Calculated properties

r2SCAN+rVV10 gives Ni4CoSi10 (R-3m) a DOS near EF (about ±0.4 eV) of 0.193 states/eV per atom.

optB86b-vdW gives MgNaPO3 (Cmcm) (remark: doubtful) a DOS near EF (about ±0.4 eV) of 0.617 states/eV per atom.

DFT (r2SCAN) gives V3TaNb2C6 (P-6) (+1.2% shear strain between [11-20] and [1-100]) a DOS near EF (about ±0.4 eV) of 0.463 states/eV per atom.

DFT-LDA gives VTiO4 (Pc) (+2.25% biaxial strain in the (001) plane) a DOS near EF (about ±0.4 eV) of 0.377 states/eV per atom, a spin polarisation near the Fermi level of 68.77 % and a largest atomic spin magnetic moment of 0.716 Bohr magnetons.

DFT-LDA gives ordered Hf0.2Ti0.8Se2 (P-3m1) a DOS near EF (about ±0.4 eV) of 0.311 states/eV per atom.

PBE+D3(BJ) predicts that ordered SnS1.25Te0.75 (Cm) (-1.5% biaxial strain in the (100) plane) has a DOS near EF (about ±0.4 eV) of 0.207 states/eV per atom, a strain-induced change in total energy of 4.173 meV atom⁻¹ and an average in-plane stress (tensile positive) of -1.599 GPa.

DFT (PBE) gives C14 TaCo2 (P63/mmc) (spins alternating (11-20) planes) a DOS near EF (about ±0.4 eV) of 1.464 states/eV per atom, a largest atomic spin magnetic moment of 0.001 Bohr magnetons and a relative energy (reference: run with ferromagnetic initial moments) of 0.02 meV per Co atom.

DFT (r2SCAN) gives AlHf6SiC4 (P-6m2) a DOS near EF (about ±0.4 eV) of 0.244 states/eV per atom.

PBE+D3(BJ) gives WMo3SeTe7 (Pm) (+1% uniaxial strain along [100], other dimensions held) a DOS near EF (about ±0.4 eV) of 0.356 states/eV per atom, a strain-induced change in total energy of 1.050 meV atom⁻¹ and a uniaxial tensile stress (negative in compression) of 1.492 GPa.

DFT (r2SCAN) predicts that delta-MoN (P6_3mc) (-2% uniaxial strain along [1-100]) (remark: doubtful: the cells may differ in a second way, such as a distortion that only some of them made, so their differences needn't come from the stated change) has a DOS near EF (about ±0.4 eV) of 0.385 states/eV per atom, a strain-induced change in total energy of 3.656 meV atom⁻¹ and a uniaxial tensile stress (negative in compression) of -10.74 GPa.

PBE+D3(BJ) gives TaZrHf2Se8 (P2/m) (+1% uniaxial strain along [010], other dimensions held) (remark: doubtful) a DOS near EF (about ±0.4 eV) of 0.271 states/eV per atom.

DFT (PBEsol) predicts that Cr4ZnCuO8 (I-4m2) (+2.4% biaxial strain in the (100) plane) has a DOS near EF (about ±0.4 eV) of 0.363 states/eV per atom, a spin polarisation near the Fermi level of -13.06 %, a largest atomic spin magnetic moment of 2.218 Bohr magnetons and a strain-induced change in total energy of 9.331 meV atom⁻¹.

vdW-DF-cx predicts that ordered HfSe1.4Te0.6 (P3m1) (+2.25% shear strain between [11-20] and [0001]) has a DOS near EF (about ±0.4 eV) of 0.176 states/eV per atom.

DFT (r2SCAN) predicts that ordered Si1.5Ge0.5C (Cmc2_1) has a DOS near EF (about ±0.4 eV) of 0.164 states/eV per atom.

optB86b-vdW predicts that ordered TiMoSe0.5Te3.5 (P3m1) (-2.4% biaxial strain in the (0001) plane, other dimensions held) has a DOS near EF (about ±0.4 eV) of 0.540 states/eV per atom.

r2SCAN+D3(BJ) gives GaB5N4P2 (P3m1) a DOS near EF (about ±0.4 eV) of 0.181 states/eV per atom.

DFT (PBE) predicts that Ruddlesden–Popper V3Sr4O10 (-0.5% biaxial strain in the (001) plane) has a DOS near EF (about ±0.4 eV) of 0.320 states/eV per atom, a spin polarisation near the Fermi level of 23.78 %, a largest atomic spin magnetic moment of 0.449 Bohr magnetons, a strain-induced change in total energy of 0.420 meV atom⁻¹ and an average in-plane stress (tensile positive) of -1.354 GPa.

DFT (PBEsol) predicts that VSi5C6 (P-4m2) has a DOS near EF (about ±0.4 eV) of 0.202 states/eV per atom.

rev-vdW-DF2 predicts that Ta2VC3 (P-3m1) (on the lattice of HfTa2C3) has a DOS near EF (about ±0.4 eV) of 0.459 states/eV per atom.

PBE+D3(BJ) predicts that ordered NbW0.5Mo0.5Se4 (Imm2) (+1% biaxial strain in the (010) plane) (remark: doubtful) has a DOS near EF (about ±0.4 eV) of 0.394 states/eV per atom.

DFT (PBE) predicts that Al8Ag2PtRu (C2) (on the lattice of RuPtCu2Al8) has a DOS near EF (about ±0.4 eV) of 0.426 states/eV per atom.

DFT (PBE) predicts that ordered Zr0.25Ti0.75Se2 (Cmmm) has a DOS near EF (about ±0.4 eV) of 0.289 states/eV per atom.

DFT (r2SCAN) gives MnNbC (Pnc2) (+1.2% uniaxial strain along [001]) a DOS near EF (about ±0.4 eV) of 0.471 states/eV per atom, a spin polarisation near the Fermi level of 6.07 % and a largest atomic spin magnetic moment of 2.460 Bohr magnetons.

GFN1-xTB (tight binding) predicts that VW3S8 (Pmm2) has a DOS near EF (about ±0.4 eV) of 0.382 states/eV per atom, a GH of 29.01 GPa, an isotropic Young's modulus in the Voigt–Reuss–Hill (VRH) scheme of 74.10 GPa and a Voigt-Reuss-Hill Poisson ratio ν_VRH of 0.277.

DFT (PBE) gives PdNi7Si4 (P-3m1) (at 5 GPa) a DOS near EF (about ±0.4 eV) of 0.487 states/eV per atom.

r2SCAN+D3(BJ)-ATM predicts that VW2NbS8 (Pmm2) (+1.6% biaxial strain in the (010) plane) has a DOS near EF (about ±0.4 eV) of 0.171 states/eV per atom, a spin polarisation near the Fermi level of -38.00 % and a largest atomic spin magnetic moment of 1.076 Bohr magnetons.

DFT (r2SCAN) gives ordered Zr0.25Ti0.75Si (P2_1/m) (remark: doubtful: the average over energy may be far from the value at the Fermi level itself, and can even change the other way) a DOS near EF (about ±0.4 eV) of 0.361 states/eV per atom.

DFT (PBE) predicts that Ni3La (R-3m) (+1% biaxial strain in the (0001) plane, other dimensions held) (remark: doubtful) has a DOS near EF (about ±0.4 eV) of 0.854 states/eV per atom.

DFT (PBE) predicts that WPtSi (Amm2) has a DOS near EF (about ±0.4 eV) of 0.563 states/eV per atom.

DFT (r2SCAN) gives WNb3O8 (P2/m) (+1% biaxial strain in the (001) plane) a DOS near EF (about ±0.4 eV) of 0.428 states/eV per atom, a strain-induced change in total energy of 2.090 meV atom⁻¹ and an average in-plane stress (tensile positive) of 2.894 GPa.

DFT-LDA gives TiW3S4Se4 (P-6m2) a DOS near EF (about ±0.4 eV) of 0.218 states/eV per atom.

AM05 gives MoTa5C3N3 (Imm2) a DOS near EF (about ±0.4 eV) of 0.262 states/eV per atom.